We ran HSE06-D3(BJ)//r2SCAN+rVV10 on the etch step (*N)SiF3 + H2O(g) → *NH + SiF3(OH)(g) (H2O breaking the last Si-N back bond; once the site has reacted with 2 HF; the site also has a dative bond to *NH2) on β-Si$_{3}$N$_{4}$(10$\bar{1}$0) with 4.5 × 10¹⁴ NH$_{2}$/cm² and 4.5 × 10¹⁴ NH/cm² (1.32 nm² surface cell) (remark: r2SCAN+rVV10 missed its lab check on barriers; a higher saddle may lie on the way; the by-product is still bonded) and found that its reverse barrier from the adsorbed products is 1.30 eV and its overall activation barrier including desorption (largest uphill energy difference from any state to a later one) is 1.10 eV.
We ran HSE06 on a Si dangling bond (backed by two Si and one O) near the interface of Al2O3 on Si(001) (0.6 Å into the Si from interface 1, the upper (001) face of Si against Al2O3, total charge 0, reaction: Si• + H2S → Si-SH + H) (remark: one path at one site in one model; the bonds that change differ from those named; the released atom ends up bonded, not free; only one step of a longer route, starting from an intermediate; not checked against measurements) and found that its E$_{a}$,rev is 0.24 eV.
When the etch step *InCl2 + Cl2(g) → *InCl2-Cl + Cl (on 1 P), where Cl is shared with In (Cl2 splitting its Cl-Cl bond; once the site has reacted with 2 Cl2) on clean InP(110) (1.47 nm² surface cell) is calculated with RPBE//r2SCAN+rVV10 (remark: not checked against measurements; a barrierless path may exist; a higher saddle may lie on the way; a lower path may exist; the reference surface relaxed to a lower form; the saddle covers only a later part of the step; the saddle covers only part of the step), the reverse reaction barrier is 0.21 eV.
We ran rev-vdW-DF2//r2SCAN+rVV10 on the etch step (*O)3Si(OH) + HF(g) + NH3(g) → (*O)2SiF(OH) + *OH + NH3(g) (HF breaking the Si-O back bond, with NH3 as the proton's relay) on amorphous SiO$_{2}$ surface with 1.4 free OH/nm² (at the Si atom initially coordinated to four O atoms at 1.62, 1.63, 1.65 and 1.66 Å, breaking the 1.66 Å bond, 1.45 nm² supercell) (remark: r2SCAN+rVV10 missed its lab check on barriers; a higher saddle may lie on the way; one patch of a glass that a learned potential made; one site of one small amorphous model; the saddle covers only a later part of the step; the saddle covers only part of the step; the saddle may be that of another motion; the surface is metastable, as it has a lower form) and found that its reverse barrier from the adsorbed products is 1.07 eV.
When a threefold-coordinated Ga atom with one dangling bond and three N neighbours, near the interface between SiO$_{2}$ and the polar faces of Al$_{0.25}$Ga$_{0.75}$N (0.6 Å into the Al0.25Ga0.75N from interface 1, the metal face, (0001), of Al0.25Ga0.75N against SiO2, total charge 0, reaction: Ga• + H2O → Ga-OH + H) is calculated with HSE06 (remark: one path at one site in one model; the released atom ends up bonded, not free; the end is hardly a minimum; the products have a lower arrangement; not checked against measurements), the E$_{a}$,rev is 0.03 eV and the reaction energy, ΔE is 1.82 eV.
We ran r2SCAN+rVV10 on the reaction O-AlMeCl* + O3 → O-AlCl(OOOMe)* (oxidant's insertion; following O-H* + AlMe2Cl → O-AlMeCl* + CH4; the grafted Al is bonded to one O and two OH of the surface) on hydroxylated α-Al$_{2}$O$_{3}$ substrate, (0001) face, bridging OH site density 15.3 nm⁻² (1.37 nm² surface cell) (remark: not checked against measurements; a barrierless path may exist; a higher saddle may lie on the way; one determinant describes ozone poorly; the saddle covers only a later part of the step; the saddle covers only part of the step) and found that its E$_{a}$,rev is 2.00 eV.
When the etch step (*NH)2(*O)Si(OH) + HF(g) + HF(g) → (*NH)2(*O)SiF + HF(g) + H2O(g) (HF replacing OH, with a second HF as the proton's relay) on amorphous Si$_{2}$N$_{2}$O with NH$_{2}$, OH and NH surface densities of 1.7, 3.4 and 3.4 nm⁻², respectively (attack on the 1.62 Å bond of the Si with pre-reaction bonds to O (1.62, 1.66 Å) and N (1.70, 1.73 Å), in a cell of 1.18 nm²) is calculated with r2SCAN+rVV10 (remark: this method missed its lab check on barriers; a higher saddle may lie on the way; its edge-sharing tetrahedra may be unusually reactive; one patch of a glass that a learned potential made; one site of one small amorphous model; the saddle covers only a later part of the step; the saddle covers only part of the step; the surface is metastable, as it has a lower form), the reverse barrier from the adsorbed products is 0.94 eV.
When the reaction SiH3* → SiH2* + H* (further dissociation; following SiH3(NiPr2) → SiH3* + NiPr2*; the grafted Si is bonded to one Ge of the surface) on clean Ge(100)-p(2×2) with buckled dimers (1.28 nm² surface cell) is calculated with RPBE//r2SCAN+rVV10 (remark: not checked against measurements; a lower path may exist; a spin crossing wasn't calculated; a state may be no true minimum; a structure isn't fully relaxed; its electronic state is in doubt), the E$_{a}$,rev is 0.76 eV.
When the etch step (*Si)(*SiH)2SiBr + Br(g) → (*SiH)2SiBr2 + *Si• (Br• breaking the Si-Si back bond) on Si(110) capped by a monolayer of H, one on each topmost Si (1.25 nm² surface cell) is calculated with RPBE//r2SCAN+rVV10 (remark: r2SCAN+rVV10 missed its lab check on barriers; a barrierless path may exist; a lower path may exist; semilocal DFT tends to lower or remove radicals' barriers; the etchant has already bound at the start; the saddle covers only part of the step; the saddle may be that of another motion), the reverse reaction barrier is 0.73 eV.
We ran r2SCAN+rVV10 on a Si DB backed by three C atoms near the 4H-SiC(11$\bar{2}$0)/SiO$_{2}$ interface (0.8 Å into the 4H-SiC from interface 1, total charge 0, reaction: Si-H + H′2 → Si-H′ + HH′) (remark: one path at one site in one model; an end point may not be fully relaxed; the path dips below its end; the products have a lower arrangement; the same calculation in HSE06 missed its lab check) and found that its E$_{a}$,rev is 2.51 eV and its reaction energy, ΔE is 0.15 eV.
We ran HISS on a Si dangling bond (backed by two Si and one O) near the interface of HfSiO4 on Si(001) (0.7 Å into the Si from interface 1, the upper (001) face of Si against HfSiO4, total charge 0, reaction: Si• + H2O → Si-OH + H) (remark: one path at one site in one model; the released atom ends up bonded, not free; more than one step, with one saddle converged; not checked against measurements) and found that its E$_{a}$,rev is 1.20 eV.
We ran HSE06 on an O vacancy near where Al$_{2}$O$_{3}$ meets the cation-terminated (001) face of In$_{0.5}$Ga$_{0.5}$As (0.0 Å into the amorphous Al2O3 from interface 2, the lower cation-terminated (001) face of In0.5Ga0.5As against Al2O3, total charge +1, reaction: H in the O vacancy → the vacancy + H on a nearby anion) (remark: one path at one site in one model; the products have a lower arrangement; not checked against measurements) and found that its E$_{a}$,rev is 0.78 eV and its reaction energy, ΔE is 1.14 eV.